DFT results

HSE06-D3(BJ)//r2SCAN+rVV10 gives the reaction O-H* + O-Sn(OMe)3* → (O)2Sn(OMe)2* + MeOH (later ligand exchange; following O-H* + Sn(OMe)4 → O-Sn(OMe)3* + MeOH; the grafted Sn is bonded to one O and one OH of the surface) on amorphous SiO2 with 4.1 × 10¹⁴ OH groups/cm² (cell area 1.45 nm²) (remark: one patch of a glass that a learned potential made) a vacuum-referenced LUMO level of the slab after the step and desorption of any gaseous product of -2.43 eV.